{"compound": "adsorbed NH2 + adsorbed O → adsorbed NH + adsorbed OH on Al-terminated Al3Ti(110)", "method": "rev-vdW-DF2", "remark": "this method missed its lab check", "Ea relative to separately adsorbed reactants [eV]": 0.83}
{"compound": "pair of neutral Be and Zn atoms in vacuum", "system": "lowest-energy electronic solution found, vs. two non-interacting atoms", "method": "scalar-relativistic ωB97M-V", "remark": "not checked against measurements", "pair interaction energy at an interatomic distance of 0.1 Å [eV]": 8512.7, "pair interaction energy at an interatomic distance of 0.125 Å [eV]": 5930.1, "pair interaction energy at an interatomic distance of 0.15 Å [eV]": 4313.4, "pair interaction energy at an interatomic distance of 0.2 Å [eV]": 2460.5, "pair interaction energy at an interatomic distance of 0.25 Å [eV]": 1510.4, "pair interaction energy at an interatomic distance of 0.3 Å [eV]": 987.9}
{"compound": "one H atom on free-standing graphene with a six-atom hole (one ring)", "system": "where it lands", "method": "HSE06-D3(BJ) on r2SCAN+rVV10 geometries", "total magnetization [μB]": 1, "size of the largest atomic moment that opposes the main one (in its PAW sphere) [μB]": 0.57, "size of the largest atomic moment (in its PAW sphere) [μB]": 0.58}
{"compound": "O-deficient site (V_O) with added N close to the a-Al2O3/a-InGa3Zn2O8 interface", "system": "5.2 Å deep in a-Al2O3, measured from interface 1", "method": "r2SCAN meta-GGA", "remark": "one site in one model; shallow levels aren't counted", "q(EF = E_VBM), a-InGa3Zn2O8 [e]": 3, "charge state of lowest formation energy at the conduction band minimum of amorphous InGa3Zn2O8 [e]": -1}
{"compound": "reaction Ru(EtCp)* + O* → Ru(cyclo[C(CHCH3)CHCHCHCH])* + OH* on Ru(0001)", "method": "r2SCAN+rVV10//rev-vdW-DF2", "remark": "the same calculation in rev-vdW-DF2 missed its lab check; the barrier may be too low, as DFT didn't follow the whole path", "Ea relative to separately adsorbed reactants [eV]": 1.64}
{"compound": "acid dissociation [Pd(NH3)3(H2O)]²⁺ ⇌ [Pd(NH3)3(OH)]⁺ + H⁺ in water", "method": "PBE0-D3(BJ)/SMD//B3LYP-D4 with 12 explicit outer waters", "remark": "the same calculation in ωB97M-V/SMD missed its lab check; the method's mean absolute error on like measurements is 2.2 log units", "dissociation constant (pKa, 25 °C)": 5.2}
{"compound": "PdAl", "space_group": "P213", "system": "interstitial O (O_i)", "method": "r2SCAN + defect scattering theory", "remark": "not checked against measurements", "residual resistivity per atomic percent in the dilute limit [μΩ cm per at.%]": 48.0}
{"compound": "gas-phase reaction CH3CH(CH3)NCHCH3 → CH3CHNCHCH3 + CH3", "method": "a collision-limit estimate on PBE0-D3(BJ) with Lindemann falloff", "remark": "not checked against measurements", "log10 of the upper limit to the rate constant in s⁻¹ at 300 °C in 100 Pa of N2": -8.3}
{"compound": "amorphous 5:1:3 indium-gallium-zinc oxide", "system": "Zn atom (bonded to 4 O at 1.93 to 2.06 Å), pristine structure from quench run 3", "method": "r2SCAN meta-GGA", "remark": "such values missed their lab check; a learned potential made the glass", "⁶⁷Zn quadrupole coupling constant (C_Q) [MHz]": 10.1, "asymmetry parameter η of the electric field gradient tensor": 0.62}
{"compound": "CH3C(CH2)OH adsorbed on Al-terminated RuAl(100)", "method": "r2SCAN+rVV10//rev-vdW-DF2", "remark": "the same calculation in rev-vdW-DF2 missed its lab check on binding energies", "harmonic ΔG_ads at 200 °C, 10 Pa [eV]": 0.06, "harmonic ΔG_ads at 300 °C, 10 Pa [eV]": 0.34, "harmonic ΔG_ads at 400 °C, 10 Pa [eV]": 0.61}
{"compound": "monoclinic ZrO2(010) sandwiched between TiN(001) electrodes with an excess of 5.5 O atoms/nm²", "system": "N atom (bonded to 1 N at 1.35 Å and 3 Ti at 2.01 to 2.06 Å; 2.7 Å from the defect's centre; in the electrode's outer plane) at interstitial O (2.4 Å into the electrode from the electrode's outer plane) in a stack", "method": "r2SCAN ΔSCF", "remark": "atoms' shifts narrowly missed their lab check; one small model of the interface; includes a wider rearrangement of the stack; atoms move off their sites", "N 1s binding energy relative to the Fermi level, calibrated to one measured line [eV]": 397.42, "ΔBE of N 1s (reference: mean line inside the electrode, defect absent) [eV]": 0.24}
{"compound": "Si40C44H60 model of a-SiC:H at 42 at% H", "system": "reaction Si-CH3 + HF → Si-F + CH4 of one molecule with one Si-CH3 bond, at one representative 1.88 Å Si–C bond, attacked Si coordinated by 1 H and 3 C, leaving C by 3 H and 1 Si at 109°, 111° and 115° to that bond", "method": "rev-vdW-DF2 on r2SCAN+rVV10 geometries", "remark": "not checked against measurements; the glass is a bond-switching model", "pre-reactive complex energy relative to the separated reactants (free molecule and empty glass) [eV]": 0.27}
{"compound": "gas-phase reaction MoCl5(OEt) → MoCl5 + OEt", "method": "ωB97M(2)//PBE0-D3(BJ)", "remark": "not checked against measurements", "bond dissociation enthalpy at 298 K [kJ mol⁻¹]": 210.6}
{"compound": "α-aluminum(III) oxide", "system": "S dopant on an O site (S_O), spin-polarized, total moment 0 μB at charge state +2 and 1 μB at charge state +1", "method": "DD-r2SCAN", "remark": "one charge is never the lowest (negative U)", "configuration coordinate displacement ΔQ for the +2/+1 transition [amu^½ Å]": 4.03, "maximum ionic displacement between the +2 and +1 charge states [angstrom]": 0.64}
{"compound": "amorphous 4:1:1 indium-gallium-zinc oxide", "system": "20 O atoms (those within 4 Å of the defect) at an O vacancy holding one H (charge -1; as H on metal; the missing O was bonded to 2 In and 1 Ga; nearest metals In at 1.7 Å, In at 1.8 Å, In at 2.1 Å, In at 3.0 Å and In at 3.6 Å)", "method": "r2SCAN meta-GGA", "remark": "not checked against measurements; a learned potential made the glass; it may ionize in a larger cell; metals trap two of the electrons, and in HSE06 such forms are almost never as stable as charge +1; without the cell's charged background, about 0.2 eV higher per unit of positive charge", "mean O 1s binding energy shift in the initial-state approximation, relative to the same atoms without the defect [eV]": -0.05}
{"compound": "adsorbed WOBr2 on W(110)", "method": "detailed balance with unit sticking on optB88-vdW//rev-vdW-DF2", "remark": "the same calculation in rev-vdW-DF2 missed its lab check on binding energies; some starts fell apart, so it may be short-lived", "log10(kd/s⁻¹) for desorption at 200 °C": -36.2, "log10(kd/s⁻¹) for desorption at 300 °C": -26.6, "log10(kd/s⁻¹) for desorption at 400 °C": -19.9}